First-principles data

Compound & Symmetry & Case & Theory & Surface energy [J/m²] \\
\hline
Re5WTi2 & R-3m, rhombohedral & (12-38) facet & DFT-r2SCAN & 3.49 \\
NbSn2Pb4AsO13 & C2, monoclinic & (101) facet & DFT-r2SCAN & 0.85 \\